{"formula": "NiFe", "sg": "No. 221", "xc": "rSCAN", "remark": "doubtful: it includes the strain energy of another functional's geometry", "energy relative to the CuPt type structure [meV/atom]": 41.34}
{"formula": "NiCu", "sg": "No. 65", "xc": "MEAM (force field)", "energy relative to the CuPt type structure [meV/atom]": 90.85}